Within PBEsol ΔSCF on r²SCAN+rVV10 geometries, a surface Ru atom (bonded to 6 Al and 4 Ru, and to 2 C of the adsorbate; 0.2 Å above the adsorbate-free surface's top heavy atom; one of 2 alike) beside intact adsorbed pyridine on bare RuAl(110) (coverage 1.00 per nm²) (remark: its lab check passed, but had no case like this) is found to have a Ru 3d5/2 CLS relative to the substrate component of 0.25 eV.